DFT results

ordered Hf0.5Ti0.5NbO4 (P2/m) was studied in DFT-PBEsol, where its net spin moment equals 0.10 μB per atom.
Co1 Mn1 Ni3 (I4mm) was studied in DFT-HSE06, where its net spin moment equals 1.74 μB per atom.
Within TPSS, body-centered cubic Rh (remark: doubtful) is found to have a net spin moment of 0.62 μB per atom.
IrPO2F6 (Cmmm) was studied in DFT (LDA), where its net spin moment equals 0.20 μB per atom.
Experimentally, FeCo (Pm-3m) has a saturation moment per atom of 2.5 μB (0 K). FeCo (R-3m) was studied in rMS-RPBEl, where its net spin moment equals 2.20 μB per atom.
Within DFT-PBEsol, Ta3Fe2Au (P4/mmm) (on the lattice of Zr3Fe2Au) is found to have a net spin moment of 0.36 μB per atom.
MnCu2Ga (P4/mmm) was studied in DFT-HSE06 (remark: not the ground state), where its net spin moment equals 1.00 μB per atom.
Within HISS, Li3NpO4 (Fmmm) is found to have a net spin moment of 0.25 μB per atom.
RhCo (R-3m) was studied in DFT-r2SCAN, where its net spin moment equals 1.38 μB per atom.
Within HISS, CoPtAl2 (P21) is found to have a net spin moment of 0.29 μB per atom.
Ni5 Si1 (Cmmm) (spins alternating (100) planes) was studied in DFT-PBEsol, where its net spin moment equals 0.00 μB per atom.
Cd1 Mn3 Se2 Te2 (R3m) was studied in AM05 (remark: not the ground state), where its net spin moment equals 1.87 μB per atom.
Nb2Mn3Mo (R-3m) was studied in DFT-r2SCAN (remark: doubtful), where its net spin moment equals 0.85 μB per atom.
In1 Mn2 Rh3 (P4/mmm) was studied in LDA (VWN), where its net spin moment equals 1.37 μB per atom.
MnPt9Au2 (P4/mmm) was studied in vdW-DF-cx, where its net spin moment equals 0.37 μB per atom.
Within DFT-r2SCAN, Al2 Co3 Cu1 (P3m1) (at 3 GPa) is found to have a net spin moment of 0.79 μB per atom.
Within DFT-r2SCAN, Co2Pd3Ni2 (R3m) is found to have a net spin moment of 0.91 μB per atom.
Within SOGGA, Au1 C1 Ni3 (Pm-3m) is found to have a net spin moment of 0.11 μB per atom.
Al2 Fe3 Ti1 (P4/mmm) (-3.6% biaxial strain in the (001) plane) was studied in PBEsol+SOC, where its net spin moment equals 0.20 μB per atom.
Within DFT (LDA), Mn1 S2 Te1 (R-3m) (-1% biaxial strain in the (0001) plane) is found to have a net spin moment of 0.47 μB per atom.
Within HSE12, Fe6 In2 Pb3 Sn1 (Imm2) (at 3 GPa) (remark: not the ground state) is found to have a net spin moment of 1.38 μB per atom.
Within SCAN, S3 Sr1 V1 (Pm-3m) (on the lattice of SrSiS3) is found to have a net spin moment of 0.21 μB per atom.
ordered VPtSe2.5Te1.5 (P3m1) was studied in optB88-vdW, where its net spin moment equals 0.21 μB per atom.
Within DFT-PBEsol, Co2PdPtNi5 (P-1) (P-1 order with 0% unlike pairs) (remark: doubtful: it relaxed to a cell whose proportions differ from the given one's by over 8%) is found to have a net spin moment of 0.85 μB per atom.
Co1 Mn1 Ni2 Pd2 (P2/m) (+0.75% uniaxial strain along [010]) was studied in HISS (remark: doubtful: the cell isn't fully relaxed), where its net spin moment equals 1.46 μB per atom.
Within LDA+U, Cd1 F6 V1 (Fm-3m) (spins ferromagnetic) is found to have a net spin moment of 0.12 μB per atom.
Within OFR2, Ba1 Fe1 O6 Sb1 (P312) (spins ferromagnetic) is found to have a net spin moment of 0.33 μB per atom.
Co1 Cr6 Rh1 (P-4m2) was studied in DFT-r2SCAN (remark: doubtful), where its net spin moment equals 0.44 μB per atom.
Within DFT-PBEsol, LuFeNO (P4/mmm) (spins 90° spiral) is found to have a net spin moment of 0.00 μB per atom.
Within r²SCAN-L, Zr3IrCo2 (P-3m1) is found to have a net spin moment of 0.45 μB per atom.
Fe6 Mg4 Mo1 O16 (Fmm2) was studied in DFT-r2SCAN, where its net spin moment equals 0.00 μB per atom.
Co3 Fe1 Ni3 (P6_3/m) was studied in DFT-PBEsol, where its net spin moment equals 1.33 μB per atom.